DFT results

- K3Dy2ErO6 [C2/m]: HSE06 hybrid DFT (remark: 4f levels left out) theoretical band gap 5.56 eV
- C$_{10}$H$_{14}$N$_{2}$NiO$_{6}$ [P2$_{1}$, No. 4]: r2SCAN+rVV10 theoretical band gap 2.63 eV
- Al1 Ca5 Mg2 [Pbam, No. 55]: r2SCAN meta-GGA theoretical band gap 0.00 eV
- Cd1 Cl6 Cs1 Y1 [P312, No. 149]: HSE06 hybrid DFT theoretical band gap 5.67 eV
- K3 Pr2 Te6 Tm1 [C2/m, No. 12]: HSE06 hybrid DFT (remark: 4f levels left out) theoretical band gap 1.89 eV
- Co5RhS8 [F-43m]: HSE06 hybrid DFT theoretical band gap 0.73 eV
- Ba1 Br1 Cl2 In1 [P2$_{1}$/m, No. 11]: HSE06 hybrid DFT theoretical band gap 4.01 eV
- Ag5 Sc6 [Immm, No. 71]: r2SCAN meta-GGA theoretical band gap 0.00 eV
- Ge2 Ni1 Pd1 Sr1 [I$\bar{4}$m2, No. 119]: r2SCAN meta-GGA theoretical band gap 0.00 eV
- Ag2 Ba8 Ir1 [C2/m, No. 12]: r2SCAN+rVV10 theoretical band gap 0.00 eV
- ZnNi2WO6 [R3]: HSE06 hybrid DFT theoretical band gap 3.73 eV
- Al1 Te2 Tl1 [I4/mcm, No. 140]: HSE06 hybrid DFT theoretical band gap 1.01 eV
- Al2 Pd1 Pt1 Sr1 [P4/nmm, No. 129]: r2SCAN meta-GGA theoretical band gap 0.00 eV
- Cu2 Ge1 Mn1 S2 Te2 [C2, No. 5]: HSE06 hybrid DFT theoretical band gap 1.29 eV
- Mg4Pd7Ga6 [Im-3m]: r2SCAN meta-GGA theoretical band gap 0.00 eV
- Ba6 Er2 Ga4 O15 [P2/c, No. 13]: HSE06 hybrid DFT (remark: 4f levels left out) theoretical band gap 5.24 eV
- K3DyY2Se6 [C2/m]: HSE06 hybrid DFT (remark: 4f levels left out) theoretical band gap 2.75 eV
- Al5 Fe4 Zn1 [Pmmm, No. 47]: r2SCAN meta-GGA theoretical band gap 0.00 eV
- ScTiS [P4/nmm]: HSE06 hybrid DFT theoretical band gap 0.00 eV
- Ba8IrO2 [C2/m]: r2SCAN+rVV10 theoretical band gap 0.00 eV
- As3 N1 Sr6 [P2$_{1}$/c, No. 14]: HSE06 hybrid DFT theoretical band gap 1.32 eV
- Cs2 O12 Re1 U3 [R$\bar{3}$m, No. 166]: HSE06 hybrid DFT theoretical band gap 2.35 eV
- Be1 S4 Sn1 Tl2 [I$\bar{4}$, No. 82]: HSE06 hybrid DFT theoretical band gap 2.48 eV
- Rb2Mg5P4 [Cmcm]: HSE06 hybrid DFT theoretical band gap 2.70 eV